Calculated properties

- amorphous Al2O3 between Mo(110) electrodes with 6.2 more O per nm², Ti on Al's site (2.3 Å into the amorphous Al2O3 from the electrode's outer plane; nearest its centre are Ti at 0.0 Å, O at 1.9 Å and O at 2.0 Å) in a stack: PBEsol on r²SCAN geometries (remark: atoms' shifts narrowly missed their lab check; one small model of the interface; the stack has a lower, rebuilt form; includes a wider rearrangement of the stack; atoms move off their sites) initial-state contribution to the defect-induced Mo 3d binding-energy shift of an atom 3.4 Å from the defect's center -0.09 eV, initial-state contribution to the defect-induced O 1s binding-energy shift of an atom 3.5 Å from the defect's center -0.18 eV, initial-state contribution to the defect-induced Al 2p binding-energy shift of an atom 3.6 Å from the defect's center -0.07 eV